First-principles data

grain boundary diffusion of Ge along the Σ5 (210)[001] symmetric tilt grain boundary in fcc Rh was studied in RPBE (remark: the same calculation in r2SCAN missed its lab check), where its E$_{segr}$ vs the solute in its ground-state site in bulk Rh (<0 = bound) equals -0.77 eV.